When an O atom (bonded to 1 In and 2 Ga at 1.84 to 2.06 Å) in a-InGaZnO4 obtained at a quenching rate of 270 K ps⁻¹ (defect-free, melt-quenched sample 2) is calculated with r2SCAN (remark: such values missed their lab check; a learned potential made the glass), the quadrupole coupling C_Q of ¹⁷O is 5.60 MHz and the field-gradient asymmetry η is 0.39.

We ran HSE06 on oxygen vacancy with incorporated sulfur near the interface between amorphous SiO2 and the amorphous InGaZnO4 beneath it (1.3 Å deep in a-InGaZnO4, measured from interface 1) (remark: one site in one model; a lower structure may be missing; includes a wider rearrangement of the stack; not checked against measurements) and found that its passivation reaction energy (negative if exothermic) exchanging atoms with orthorhombic S8 (Fermi level at mid-gap of amorphous InGaZnO4) is -0.04 eV and its passivation reaction energy (negative if exothermic) from H2S, releasing H2 (Fermi level at mid-gap of amorphous InGaZnO4) is 0.38 eV.

When O interstitial near the amorphous Al2O3/amorphous InGaZn4O7 interface (0.3 Å into the amorphous Al2O3 from interface 2, bonded to 1 Al + 1 O at charge 0, bonded to 2 Al + 1 Ga at charge -2) is calculated with HSE06 (remark: one site in one model), the net spin moment (charge state -2) is 0.00 μB, the length of the O atom's shortest bond, to Al (charge state -2) is 1.799 Å and the intrinsic atomic orbital (IAO) charge of the O atom (charge state -2) is -0.89 e.

We ran r2SCAN+rVV10//rev-vdW-DF2 on solid Ni(C8H17N4)2 (C8H17N4 has SMILES CN(C)N=CC=N[N-]C(C)(C)C) (molecular crystal, space group P-1, Z = 2 in the primitive cell) (remark: the same calculation in rev-vdW-DF2 missed its lab check on differences between like compounds) and found that its static sublimation energy (no vibrations) is 144.9 kJ/mol and its sublimation enthalpy at 298 K (estimated as the static energy minus 2RT) is 140.0 kJ/mol.

We ran binary-encounter-Bethe (BEB) theory on Hartree-Fock orbitals with an ωB97M-V threshold on gaseous Ta(NtBu)(NEtMe)2 (name: (tert-butylimido)bis(ethylmethylamido)tantalum) (remark: not checked against measurements; Hartree-Fock's electronic state may differ from DFT's) and found that its electron-impact ionization rate coefficient (Maxwellian electrons, kT = 2 eV) is 1.6e-15 m³/s, its electron-impact ionization rate coefficient (Maxwellian electrons, kT = 3 eV) is 9.4e-15 m³/s, its electron-impact ionization rate coefficient (Maxwellian electrons, kT = 5 eV) is 5.3e-14 m³/s and its electron-impact ionization rate coefficient (Maxwellian electrons, kT = 10 eV) is 2.6e-13 m³/s.

When anatase TiO2:In,Li (1 In replacing Ti, 1 interstitial Li, 8-formula-unit cell) (lowest-energy arrangement identified, unstressed, Cm, a ≤ b in the ideal anatase setting) is calculated with LDA (remark: the same calculation in PBEsol on the r2SCAN+rVV10 structure missed its lab check), the optical permittivity along a is 6.39, the optical permittivity along b is 6.25 and the optical permittivity along c is 5.84.

When the aqueous cleavage of the Si-Si bond of Si(SiH3)(SnH3)(OH)-SiH3 (a cluster model of SiGeSn) by water (3 further explicit waters, in pure water, direct path with no adduct) is calculated with LC-ωPBE-D3(BJ)/SMD//B3LYP-D4 (remark: this method missed its lab check; the change with temperature is unreliable), the log10 of the Eyring rate per bond in s⁻¹ (80 °C, in pure water) is -7.7 and the log10 of the Eyring rate per bond in s⁻¹ (160 °C, in pure water) is -5.5.

When RuF adsorbed on Ru(0001) already carrying 9.8 NH adsorbates per square nanometre (supercell area of 1.02 nm²) is calculated with r2SCAN+rVV10//rev-vdW-DF2 (remark: the same calculation in rev-vdW-DF2 missed its lab check on clean surfaces), the formation energy (against Ru(s), HF(g) and H2(g)) is 1.15 eV and the change in adsorption energy from the clean surface (positive if weaker) is 0.97 eV.

We ran CCSD(T)//ωB97X-D3(BJ) on the gas-phase dissociative electron attachment e⁻ + RuF2Cl → RuF2⁻ + Cl (remark: not checked against measurements) and found that its thermochemical threshold energy at 0 K is 0.34 eV.

We ran optB88-vdW//r2SCAN+rVV10 on the reaction [C5H7O2]* + Mo(PhEt)2 → [C5H7O2]Mo(PhEt)* + PhEt (Mo(PhEt)2 = bis(ethylbenzene)molybdenum) at a full inhibitor layer of acetylacetone (enol) (bound by Hacac → C5H7O2* + ½ H2; 2.7 per nm²) on clean (110) surface of tungsten (surface cell area 1.48 nm²) (remark: not checked against measurements; from a constrained structure, not a true saddle; the constraint may raise the top) and found that its transition-state energy (relative to the separated reactants) is 2.58 eV and its activation barrier (from the adsorbed state) is 3.52 eV.

We ran r2SCAN+rVV10 on the reaction SbCl3(g) → SbCl2* + Cl* (dissociative adsorption) at two bonded surface atoms (bare Si and bare Si) on H-covered Si(110) surface, apart from the reacting sites (1.25 nm² supercell) (remark: this method missed its lab check on barriers; no saddle was found) and found that its activation barrier (from the start of the path) is 0.00 eV.

When WOF3 in P212121 is calculated with rev-vdW-DF2 (remark: open d shells are described poorly without a U), the shortest F-F distance is 2.595 Å, the shortest F-O distance is 2.697 Å, the shortest F-W distance is 1.863 Å, the shortest O-O distance is 2.784 Å and the shortest O-W distance is 1.841 Å.

When the (111) face of face-centered cubic rhodium with a periodic array of oxygen adatoms (one per primitive surface mesh) (1×1 surface unit cell) is calculated with LAK + Boltzmann transport (remark: the same calculation in r2SCAN missed its lab check; the layer's order was imposed; the layer has no moiré or disorder to scatter from), the diffuseness 1 - p of electron scattering (share of drift momentum lost, 0 if specular) is 0.531 and the added resistivity times thickness per surface of a thick film is 2.75 μΩ cm nm.

When the reaction Mo(CH2CHCH2)Cp(CO)2* → Mo(CH2CHCH2)(CO)2* + (Cp)* on Mo(110) precovered with 11.4 H per nm² (supercell area of 1.75 nm²) is calculated with harmonic transition-state theory on RPBE//rev-vdW-DF2 (remark: an adsorbed state may be short-lived; a lower path may have been missed; only an estimate, as no saddle converged; may be too fast, as any rise to the separated fragments isn't counted; DFT didn't follow the whole path), the log10 of the forward rate constant in s⁻¹ (200 °C) is -23.6, the log10 of the forward rate constant in s⁻¹ (300 °C) is -17.0 and the log10 of the forward rate constant in s⁻¹ (400 °C) is -12.4.

We ran ωB97X-D3(BJ) on the transition state for the gas-phase ligand-exchange reaction SiHCl3 + BCl3 → SiCl4 + BHCl2 (on the singlet surface) and found that its Si-H distance (breaking bond) is 1.63 Å, its Si-H Mayer bond order (breaking bond) is 0.50, its B-Cl distance (breaking bond) is 1.89 Å, its B-Cl Mayer bond order (breaking bond) is 0.88, its Si-Cl distance (forming bond) is 2.40 Å and its Si-Cl Mayer bond order (forming bond) is 0.55.

We ran PBE0-D3(BJ)//ωB97X-D3(BJ) on the gas-phase dissociative ionization e⁻ + IrCp(SMe2) → IrCp⁺ + Me2S + 2 e⁻ (remark: not checked against measurements; a ground state's spin is unsure) and found that its thermochemical threshold energy at 0 K is 8.64 eV.

When a 3-atom Sn cluster on bare α-Al2O3(0001) (lowest form found, unreacted with the surface) is calculated with r2SCAN+rVV10 (remark: this method missed its lab check), the binding energy per atom against isolated adatoms (positive if bound) is 0.97 eV, the energy to detach one atom as an isolated adatom is 1.81 eV and the binding energy per atom against free atoms (positive if bound) is 2.89 eV.

We ran ωB97M-V without VV10//ωB97X-D3(BJ) on gaseous Si(O)HMe (name: hydrido(methyl)oxosilicon) and found that its dipole moment is 4.53 D.

We ran DD-PBE0 on HSE06 geometries on vanadium replacing Si in low quartz (O2Si) (charge 0, spin 1/2, about C2 symmetry, nucleus: V with 4 O at 1.76 to 1.77 Å, part of the defect and with the most spin) (remark: not checked against measurements) and found that its quadrupole coupling eQVzz/h of ⁵¹V is 7.85 MHz.

We ran ωB97X-D3(BJ) on gaseous Mo(MeCp)⁻ (septet, anion of: (methylcyclopentadienyl)molybdenum) and found that its shortest Mo-C distance (center to ligand) is 2.564 Å and its longest Mo-C distance (center to ligand) is 2.575 Å.

When the reaction N-H* + Mo(MeCp)(CO)2(NO) → N-Mo(CO)2(NO)* + MeCpH (Mo(MeCp)(CO)2(NO) = dicarbonyl(methylcyclopentadienyl)(nitrosyl)molybdenum) on AlN(0001) slab in which three of every four top aluminum atoms carry NH2 and the fourth carries NH3 (1.00 nm² supercell, gas pressure 10 Pa) is calculated with transition-state theory on r2SCAN+rVV10 (remark: this method missed its lab check on sticking probabilities; a higher saddle may lie on the way; the polar slab has an unscreened field; with estimated vibrations), the log10 of the prefactor of the reaction from the adsorbed state in s⁻¹ (250 °C) is 12.8 and the log10 of the rate constant of the reaction from the adsorbed state in s⁻¹ (250 °C) is -15.0.

We ran B2GP-PLYP-D3(BJ)//ωB97X-D3(BJ) on the Mo(CO)3⁻ + NH3 channel of dissociative attachment to Mo(CO)3(NH3) in the gas phase (remark: not checked against measurements) and found that its thermochemical threshold energy at 0 K is 0.04 eV.

When the reaction IrCp(CO)2* → Ir(CO)2* + (Cp)* on Ir(111) is calculated with harmonic transition-state theory on RPBE//rev-vdW-DF2, the log10 of the forward rate constant in s⁻¹ (200 °C) is 8.7, the log10 of the forward rate constant in s⁻¹ (300 °C) is 9.5, the log10 of the forward rate constant in s⁻¹ (400 °C) is 10.0, the log10 of the backward rate constant in s⁻¹ (300 °C, per site at unit coverages) is 4.7 and the log10 of the reaction probability per collision from the gas (300 °C) is 0.0.

When the gas-phase dissociation Si(OH)(OtBu)2⁺ → Si(OtBu)2⁺ + OH is calculated with ωB97M-V//ωB97X-D3(BJ) (remark: not checked against measurements), the dissociation energy at 0 K is 5.64 eV.